Calculated properties

At the GGA-PBEsol level, W2CrMoO12 (Amm2, No. 38) (remark: doubtful: the cell and its end members may not have kept one structure) shows an energy of mixing from WMoO6 and WCrO6 in the Pmm2 structure of 10.12 meV/atom.